Calculated properties

compound; symmetry; method; remark; As2Te3–P2Te3 mixing energy (R-3m endmembers as reference) [meV per atom]
AsPTe3; C2/m; rVV10; doubtful: the cell and its end members may not have kept one structure; 5.731